Computed values

According to r2SCAN+SOC, SrMgPd2Zn intermetallic [I-4m2] has a volume of 21 Å³/atom.
According to PET-OMat-S (machine-learned potential), Al2 As1 Cu1 Te2 [I-4m2] has a volume of 26 Å³/atom.
According to SCAN, B2 N1 P1 [P3m1] has a volume of 9 Å³/atom.
At the GGA-PBEsol level, LiLuPdSn intermetallic [F-43m] shows a volume of 18 Å³/atom.